r²SCAN ΔSCF on r²SCAN+rVV10 geometries run on adsorbate-free Ru(0001), Ru atom (bonded to 8 C) of intact adsorbed RuCpEt(CO)2, 0.99 nm⁻² coverage (remark: its lab check passed, but had no case like this; at best metastable, as a reacted form is lower; less sure for a transition metal in a compound) finished: ruthenium 3d5/2 electron binding energy below the Fermi level after calibration against a single experimental peak = 280.62 eV, Ru 3d5/2 BE shift from the substrate signal = 0.63 eV, ΔBE_initial(Ru 3d5/2) vs. substrate peak = 0.30 eV, final-state relaxation term in BE(Ru 3d5/2) − BE(substrate Ru 3d5/2) = 0.33 eV